the ligand-exchange pathway from SiHBr3 + BH3 to SiH2Br2 + BH2Br in the gas phase was studied in ωB97M-V//ωB97X-D3(BJ), where its Eckart tunneling factor at the highest transition state (100 °C) equals 1, its Eckart tunneling factor at the highest transition state (200 °C) equals 1, its Eckart tunneling factor at the highest transition state (300 °C) equals 1 and its Eckart tunneling factor at the highest transition state (400 °C) equals 1.
gaseous GaCl(hfac) (name: chloro(hexafluoroacetylacetonato)gallium) was studied in ωB97M-V//ωB97X-D3(BJ) (remark: not checked against measurements), where its adiabatic electron affinity equals 3.23 eV.
Within r2SCAN ΔSCF on HSE06 geometries, an O atom (bonded to 1 H at 1.00 Å and 2 Al at 1.76 to 1.80 Å; bonded to the added H; 1.2 Å into the amorphous Al2O3 from the interface) at an O vacancy with added H (charge +3; 1.6 Å into the amorphous Al2O3 from the interface) in a stack of a-Al2O3 on (-201)-oriented β-Ga2O3 (remark: atoms' shifts narrowly missed their lab check; one small model of the interface; the glass has partly ordered; includes a wider rearrangement of the stack; atoms move off their sites; the passivant doesn't stay bonded at the defect) is found to have a core-level O 1s binding-energy shift (relative to the same atom without the defect) of 2.56 eV.
Within ωB97M-V/SMD//B3LYP-D4, the second transition state in the aqueous cleavage of the Si-N bond of Si(NH2)3-NH2 (a cluster model of silicon nitride) by OH⁻ (1 further explicit water, etchant at 1 mol/L, associative path; at this point: H transfer) is found to have a Si-N Wiberg bond order (bond to the leaving group) of 0.73, an intrinsic atomic orbital charge on the central Si of 1.70 e and an intrinsic atomic orbital charge on the leaving N of -1.06 e.
A Ga atom (bonded to 5 O; 2.44 Å from the defect) at an O vacancy (charge +2; the missing O was bonded to 2 Ga and 2 Zn; nearest metals Ga at 1.9 Å, Zn at 2.4 Å, Ga at 2.4 Å, Zn at 2.5 Å and Zn at 3.6 Å) in amorphous indium gallium zinc oxide with an atomic ratio of In:Ga:Zn = 2:1:3 was studied in HSE06 on r2SCAN geometries (remark: such values missed their lab check; a learned potential made the glass; includes a lasting rearrangement of the glass), where its quadrupole coupling C_Q of ⁷¹Ga equals -20.9 MHz.
A Ga–vacancy defect pair (Ga_{Mg}–V_{Mg}) in periclase (magnesium oxide) (charge +1, spin 1, about C2v symmetry, nucleus: O with 6 Mg at 2.08 to 2.15 Å, 2.93 Å from the atom with the most spin, mean of 4 alike) was studied in PBEsol on HSE06 geometries, where its isotropic ¹⁷O hyperfine coupling a equals -0.64 MHz, its axial ¹⁷O hyperfine coupling b (A∥ = a + 2b) equals -3.21 MHz, its quadrupole coupling eQVzz/h of ¹⁷O equals -0.71 MHz and its net spin on the atom (in its Voronoi cell) equals 0.041 electrons.
Within vdW-DF2, ZnEt2 adsorbed on Pt(111), with a quarter layer of O in fcc hollows (2×2) (coverage 0.94 per nm², reacted: split into ZnC2H5 (on O and Pt) and C2H5 (on O), 1 Zn-C bond opened) (remark: not checked against measurements; other products may be lower) is found to have a reactive adsorption energy from the gas (negative if exothermic) of -2.34 eV.
Ge replacing Y (Ge_{Y}) in cubic yttrium oxide in Ia-3 (Y site with 6 O ligands, mean bond length 2.28 Å, net spin moment 1 μB when the charge is -2 and 0 μB when it is -3) was studied in r2SCAN (remark: this method missed its lab check), where its transition level above valence band (-2/-3) equals 4.54 eV and its transition level below conduction band (-2/-3) equals 0.13 eV.
Within r2SCAN, substitutional Hf (Hf_{Au}) in cubic Au (gold) in Fm-3m (remark: not checked against measurements) is found to have a solution energy (against bulk Hf) of -1.71 eV.
Within r2SCAN+rVV10, the reaction O-H* + Fe(iPr-amd)2 → O-Fe(iPr-amd)* + HiPr-amd (first ligand exchange; iPr-amd = N,N'-diisopropylacetamidinato) on low-cristobalite SiO2(101) with 4.9 single silanol groups per square nanometre (1.63 nm² supercell) (remark: not checked against measurements) is found to have an adsorption energy before reaction (negative if bound) of -1.30 eV, a reaction energy (from the separated reactants to the separated products) of -0.58 eV, a reaction energy (from the separated reactants to the separated products, at the best site found) of -0.72 eV, a reaction energy (from the separated reactants to the adsorbed products, before desorption) of -2.10 eV and a desorption energy of the gaseous product of 1.52 eV.
Within HSE06, a native P interstitial (P_{i}) in zinc-blende gallium phosphide (spin-polarized, total moment 1 μB at charge state 0 and 0 μB at charge state -1) (remark: such values missed their lab check) is found to have a relaxation energy (charge 0, from the geometry of charge -1) of 0.32 eV, a Huang Rhys factor (charge 0, from the geometry of charge -1) of 26, an effective phonon energy (charge 0, along the 0/-1 configuration coordinate) of 12 meV, a relaxation energy (charge -1, from the geometry of charge 0) of 0.29 eV, a Huang Rhys factor (charge -1, from the geometry of charge 0) of 17 and an effective phonon energy (charge -1, along the 0/-1 configuration coordinate) of 16 meV.
H2* → 2 H* on Al/Sc-terminated Al3Sc(111) at 8.6 Cl nm⁻² precoverage (supercell area of 1.16 nm²) was studied in harmonic transition-state theory on r2SCAN+rVV10//rev-vdW-DF2 (remark: the same calculation in rev-vdW-DF2 missed its lab check on clean surfaces' barriers), where its log10 of the forward rate constant in s⁻¹ (200 °C) equals 5.8, its log10 of the forward rate constant in s⁻¹ (300 °C) equals 6.4, its log10 of the forward rate constant in s⁻¹ (400 °C) equals 6.8, its log10 of the backward rate constant in s⁻¹ (300 °C, per site at unit coverages) equals 3.7 and its log10 of the reaction probability per collision from the gas (300 °C, if the layer doesn't block it) equals -5.0.